First-principles data

## am-InGaZnO4, Zn atom (with a share of the trapped electrons; neighbours O at 2.02, 2.05 and 2.08 Å; nearest metal Ga at 2.50 Å; 1.48 Å from the defect) at an O vacancy (charge 0; the missing O was bonded to 1 Ga and 2 Zn; nearest metals Ga at 1.5 Å, Zn at 1.5 Å, Zn at 2.2 Å, Ga at 3.2 Å and Ga at 3.6 Å)
DFT (r2SCAN) results
remark: not checked against measurements; a learned potential made the glass; with the core hole its sign may differ
initial-state ΔBE(Zn 1s) vs. the Zn mean in the defect-free film: 0.63 eV
Zn 1s BE shift (initial state only, same atom, defective minus pristine): 0.92 eV